Within DFT-PBEsol, H at the Σ13 (510) symmetric tilt grain boundary about [001] in bcc W (one solute per 0.77 nm² of boundary area) (remark: the same calculation in r2SCAN missed its lab check) is found to have a solute trapping energy at the most stable trap site relative to an interstitial site in bulk W, negative if trapped of -1.28 eV.

Within transition-state theory on rev-vdW-DF2//r2SCAN+rVV10, the ligand transfer F* + SnCl4 → Cl* + SnFCl3, which hands Cl to a top Si atom (originally bonded to 3 O and 1 F) on amorphous SiO2 with 4.1 F per nm² (1.45 nm² cell) (remark: r2SCAN+rVV10 missed its lab check on barriers; one patch of a glass that a learned potential made; the surface is metastable, as it has a lower form) is found to have a lg(r/s⁻¹) per free surface site at 150 °C, starting from the gas at a pressure of 1 Torr of -13.3, a lg(r/s⁻¹) per free surface site at 250 °C, starting from the gas at a pressure of 1 Torr of -10.7, a lg(r/s⁻¹) per free surface site at 350 °C, starting from the gas at a pressure of 1 Torr of -8.9, a log10(k/s⁻¹) from the adsorbed state at 150 °C of -6.9, a log10(k/s⁻¹) from the adsorbed state at 250 °C of -3.4 and a log10(k/s⁻¹) from the adsorbed state at 350 °C of -1.0.

A Ga atom (with a share of the trapped electrons; neighbours O at 1.88, 1.95 and 1.97 Å; nearest metal Ga at 2.42 Å; 1.38 Å from the defect) at an O vacancy with one H 2.1 Å away (charge -1; as H on metal; the missing O was bonded to 3 Ga; the metals nearest to the vacant site are Ga at 1.4 Å, Ga at 1.6 Å, Ga at 2.2 Å, Ga at 3.2 Å and Ga at 3.6 Å) in amorphous-phase Ga2O3 was studied in HSE06 ΔSCF on r2SCAN geometries (remark: not checked against measurements; a learned potential made the glass; metals trap two of the electrons; without the cell's charged background, about 0.2 eV higher per unit of positive charge), where its Ga 2p core-level shift (CLS) from the mean Ga binding energy in the pristine film equals -0.26 eV.

Within transition-state theory on r2SCAN+rVV10, Nb/Cu(100) (single adatom) (remark: this method missed its lab check on barriers) is found to have an adatom hop rate per path along the easy diffusion direction at 25 °C of 6600 s⁻¹, an adatom hop rate per path along the easy diffusion direction at 100 °C of 360000 s⁻¹, an adatom hop rate per path along the easy diffusion direction at 250 °C of 3.5e+07 s⁻¹ and an adatom hop rate per path along the easy diffusion direction at 400 °C of 4.3e+08 s⁻¹.

Within DD-r2SCAN, Mg on Si's site next to Si on C's site in 4H-SiC (P63mc) (on the hexagonal site of Si and the quasi-cubic site of C, net spin 1 μB at charge +1 and 0 μB at charge 0, in a metastable form at charge 0) (remark: it has rearranged away from the named sites; one charge is never the lowest (negative U)) is found to have a (+1/0) donor level above the valence band of 0.97 eV and a donor ionization energy (+1/0) of 2.53 eV.

a single Pb atom adsorbed on monolayer MoSe2 was studied in r2SCAN+rVV10 (remark: this method missed its lab check on metal adatoms), where its adatom adsorption energy, E_ads = E(slab+atom) − E(slab) − E(atom) equals -1.051 eV.

Within ωB97M-V//r2SCAN+rVV10, GeH4 on freestanding 1L-WS2 (non-dissociative adsorption, θ = 0.72 nm⁻²) (remark: not checked against measurements) is found to have an adsorption energy, negative when adsorption is favourable of -0.23 eV.

Within collision-limit rate theory on PBE0-D3(BJ)//ωB97X-D3(BJ), the gas-phase ligand exchange Sc(Me-amd)Cp2 + AlH3 → ScHCp2 + AlH2(Me-amd) (Me-amd: N,N'-dimethylacetamidinate) (remark: not checked against measurements; no saddle was found, and the real rate may be far lower; one step's saddle wasn't found in DFT; the pair may be trapped as a complex) is found to have a decadic logarithm of an upper limit on the reaction rate constant in cm³ per molecule per second at 100 °C in the high-pressure limit of -9.4, a decadic logarithm of an upper limit on the reaction rate constant in cm³ per molecule per second at 200 °C in the high-pressure limit of -9.4, a decadic logarithm of an upper limit on the reaction rate constant in cm³ per molecule per second at 300 °C in the high-pressure limit of -9.3 and a decadic logarithm of an upper limit on the reaction rate constant in cm³ per molecule per second at 400 °C in the high-pressure limit of -9.3.

Within ωB97M-V/SMD//B3LYP-D4, the aqueous-phase hydrolysis of the In-As linkage by water in the In(OH)2(H2O)-AsH2 cluster representing InAs (1 additional explicit water molecule(s), neat water, hydrolysis pathway) (remark: this method missed its lab check; a structure keeps a stray imaginary mode; includes the metal's uptake of water; the metal may hold too few waters) is found to have a ΔG of the product complex vs. separated reactants (25 °C) of 51.9 kJ mol⁻¹.

Within HSE06 on r2SCAN geometries, an O atom (bonded to 2 In and 1 Zn; 2.66 Å from the defect) at an O vacancy holding one H (charge -1; as H on metal; the missing O was bonded to 3 In; nearest metals In at 2.0 Å, In at 2.1 Å, In at 2.3 Å, In at 3.1 Å and In at 3.3 Å) in amorphous InGaZnO_x (In/Ga/Zn molar ratio 4/1/1) (remark: such values missed their lab check; a learned potential made the glass; metals trap two of the electrons, and in HSE06 such forms are almost never as stable as charge +1; includes a lasting rearrangement of the glass) is found to have an oxygen-17 quadrupolar coupling C_Q of 6.46 MHz.

dissociation of adsorbed Al(C2H5)3Cl into adsorbed Al(C2H5)2Cl and C2H5 on the (101) surface of θ-CuAl2, Al/Cu-terminated was studied in r2SCAN+rVV10//rev-vdW-DF2 (remark: this method puts whole depositions too far uphill), where its ΔE_r (each adsorbed species calculated separately) equals -1.04 eV.

A Co atom occupying a Ru lattice site in tetragonal Al3Ru2 (I4/mmm) was studied in RPBE on r2SCAN geometries (remark: not checked against measurements), where its defect formation energy of dissolved Co, chemical potentials fixed by bulk Co and bulk Ru equals 0.51 eV.

the reaction CH3CH2I* → CH2CH2I* + H* on Mo(110) precovered with 2.3 (Cp) per nm² (1.75 nm² cell) was studied in harmonic transition-state theory on optB88-vdW//rev-vdW-DF2 (remark: the same calculation in rev-vdW-DF2 missed its lab check on clean surfaces' barriers; an adsorbed state may be short-lived; the saddle is mainly another motion than the bond's breaking; further bonds break past the saddle), where its log10 of the reverse rate coefficient in s⁻¹ per surface site at 300 °C, for unit coverages of the reacting species equals 13.1.

Within LAK on r2SCAN geometries, an In atom (bonded to 5 O at 2.07 to 2.29 Å) in amorphous InGaZnO_x (In/Ga/Zn molar ratio 5/1/6) (defect-free, melt-quenched sample 5) (remark: such values missed their lab check, which had only other elements; a learned potential made the glass) is found to have a ¹¹⁵In quadrupolar coupling constant C_Q of -241 MHz.

Within DFT-r2SCAN, vacancy-mediated migration of Re in cubic trimolybdenum silicide (Mo3Si) (Pm-3n) (occupying the Mo lattice site, associated with a missing Mo atom) (remark: not checked against measurements; activation energies built on it missed their lab check) is found to have an activation energy for migration in three dimensions of 3.14 eV and a highest saddle-point energy for solute jumps, relative to the most stable solute–vacancy pair of 3.14 eV.

Within LAK ΔSCF on r2SCAN geometries, an O atom (bonded to 2 Al at 1.72 to 1.88 Å and 1 Y at 2.17 Å; bonded to the added Y; 3.4 Å into the amorphous Al2O3 from the electrode's outer plane) at Y on Al's site (2.4 Å into the amorphous Al2O3 from the electrode's outer plane) in a stack of amorphous Al2O3 between Mo(110) electrodes with 6.2 more O per nm² (remark: atoms' shifts narrowly missed their lab check; one small model of the interface; the stack has a lower, rebuilt form) is found to have an O 1s binding energy shift with respect to the same atom without the defect of -0.41 eV.

Within B3LYP-D4/C-PCM, the first transition state for Si-N bond cleavage by F⁻ in the SiCN cluster model SiF3-N(CH3)2 in water (3 further explicit waters, etchant at 1 mol/L, associative path; at this point: Si-F forms) is found to have a Si-N bond distance (bond to the leaving group) of 1.665 angstrom, an abs(ν_imag) of 42 cm-1, a bond-forming Si–F distance of 2.727 angstrom and a bond angle between the attacking and departing groups of 84 °.

Within DFT-HSE06, a pair made of a substitutional Ga impurity and a substitutional In impurity in alpha-germanium (net spin moment: 1 μB for charge -1, 0 μB for charge -2) (remark: the pair isn't bound at some charges; from an extrapolated curve; such values missed their lab check) is found to have a structural relaxation energy of the q = -1 state from the atomic positions of the q = -2 state of 0.14 eV and a S_HR in charge state -1, from the geometry of charge state -2 of 9.0.

the vapor-phase conversion of SiH2Br2 and BH3 into SiH3Br and BH2Br by exchange of ligands was studied in transition-state theory with Eckart tunneling on CCSD(T)//ωB97X-D3(BJ) (remark: not checked against measurements; its basis overbinds saddles with such heavy atoms, so the barrier is probably too low), where its log₁₀ of the second-order rate constant (cm³ molecule⁻¹ s⁻¹) in the infinite-pressure limit at 100 °C equals -20.9, its log₁₀ of the second-order rate constant (cm³ molecule⁻¹ s⁻¹) in the infinite-pressure limit at 200 °C equals -19.3, its log₁₀ of the second-order rate constant (cm³ molecule⁻¹ s⁻¹) in the infinite-pressure limit at 300 °C equals -18.3 and its log₁₀ of the second-order rate constant (cm³ molecule⁻¹ s⁻¹) in the infinite-pressure limit at 400 °C equals -17.5.

Within TASK on r2SCAN+rVV10 geometries, a short-circuited Pt(111)/wurtzite Al0.67Sc0.33N(0001)/Pt(111) capacitor (8 cation planes thick, ordered alloy with zigzag chains of the rarer cation, fcc Pt strained to fit the film, single domain, with 1/3 F added for each outermost cation at its top interface, at the top electrode) (remark: the same calculation in r2SCAN+rVV10 missed its lab check; an interface reacted; includes any change in the interface's bonding) is found to have an n-type Schottky barrier for P away from the electrode relative to P toward it of 1.28 eV.

RhCl3* dissociation to RhCl2* and Cl* on the Al/Rh-terminated RhAl(110) surface with 15.8 preadsorbed Rh atoms per nm² (surface cell area 1.01 nm²) was studied in rev-vdW-DF2 (remark: this method missed its lab check on clean surfaces' barriers; the surface itself rearranges), where its E_TS − E(gas-phase reactant) equals -5.08 eV.

the reaction Co(tmeda)Cl2* → Co(tmeda)Cl* + Cl* on Co(0001) (tmeda: tetramethylethylenediamine) was studied in harmonic transition-state theory on rev-vdW-DF2 (remark: this method missed its lab check on barriers; a pose with a barely broken bond is lower; the path may not begin at the reactant's pose; it probably has a faster way to split; no saddle was found on the path; further bonds break past the saddle), where its log10 of the reverse rate coefficient in s⁻¹ per surface site at 300 °C, for unit coverages of the reacting species equals 11.9.

Within DFT-r2SCAN, a Zn atom (bonded to 4 O; to 5 O without the defect; 2.40 Å from the defect) at an O vacancy holding one H (charge +1; as H on metal; the missing O was bonded to 5 Zn; nearest metals Zn at 2.1 Å, Zn at 2.1 Å, Zn at 2.4 Å, Zn at 2.4 Å and Zn at 2.8 Å) in amorphous Ga-Zn oxide (Ga:Zn = 1:5) (remark: not checked against measurements; a learned potential made the glass; without the cell's charged background, about 0.2 eV higher per unit of positive charge; with the core hole its sign may differ) is found to have an initial-state Zn 1s binding energy relative to the average for zinc in the defect-free film of 0.28 eV and a Zn 1s BE shift (initial state only, same atom, defective minus pristine) of 0.55 eV.

Within HSE06 on r2SCAN geometries, Co dopant at an Si lattice site, 1/2⟨110⟩{001} Lomer edge dislocation, in cubic silicon (Si) (Fd-3m) (Burgers vector 1/2⟨110⟩, line along ⟨110⟩, glide plane (001), core structure: 5/7 ring, one defect per 15.4 Å of line) (remark: the same calculation in r2SCAN missed its lab check; may be much too strong, as the cell's other dislocations add to the shear; the crystal between the cell's cores is strongly sheared) is found to have a dislocation binding energy for a Fermi level 0.23 eV above the valence band maximum, positive if attractive of 0.86 eV.